At the DFT-PBE level, C on the As site (site 2 of 5) in monoclinic ordered In0.2Ga0.8As (Cm) (substituted fraction x = 1/15) shows a lattice constant a of 7.081 Å, a lattice constant b of 4.089 Å, a lattice constant c of 16.79 Å, a mean distance from the doped site to its 4 nearest neighbours of 2.160 Å and a change in volume per atom of -4.333 %.
At the DFT-PBEsol level, the neutral S vacancy in tetragonal HfSSi (P4/nmm) (biaxially strained by -1% in the (001) plane, supercell of 24 atoms, pure-element chemical potentials) shows a formation energy of 3.6 eV.
According to DFT-r2SCAN, a 2D sheet of monoclinic ordered Hf0.5Zr0.5SSe (Cm) (1L) (remark: doubtful) has an electron affinity of 5.1 eV.
At the DFT-PBEsol level, ScTaC2 (R-3m) (remark: without LO-TO splitting) shows a highest zone-center phonon frequency of 717 cm-1.
According to LAK, Sn on the In site in tetragonal indium(III) phosphide (I-4m2) (+2% biaxial strain in the (001) plane, 1/16 doping) (remark: doubtful: it includes the strain energy of another functional's geometry) has a substitution energy of 1.7 eV.
According to BLYP, N on the C site (site 2 of 4) in trigonal C4NbSi3 (P3m1) (substituted fraction x = 1/16) has a density of states within about 0.4 eV of the Fermi level of 0.243 states/eV per atom.
At the PBE+D3(BJ) level, a neutral Ca vacancy in CaGa2 (P63/mmc) (24-atom cell) shows a density of states within about 0.4 eV of the Fermi level of 0.247 states/eV per atom.
At the rVV10 level, tetragonal ordered Zr0.5Ti0.5N(110) (P4/mmm) (8.9-Å-thick slab) (remark: doubtful: it includes the strain energy of another functional's geometry) shows a surface energy of 1.5 J/m2.
According to PW91+U, VNbO4 (P-421m) has a largest spin moment on one atom of 1.786 μB.
At the SevenNet-0 (machine-learned potential) level, the neutral Mn vacancy in tetragonal FeMnNi3Pd3 (P-4m2) (32-atom simulation cell, with respect to the elemental phases) shows a formation energy of 1.0 eV.
At the DFT-PBE level, rhombohedral ordered Sn0.5Ge0.5Te(11-20) (R3m) (6.4-Å-thick slab) shows an electron affinity of 4.0 eV.
At the r²SCAN+rVV10 level, Bi on the Ge site in tetragonal GeSeTh (I4/mmm) (substituted fraction x = 1/10) shows a density of states within about 0.4 eV of the Fermi level of 0.219 states/eV per atom.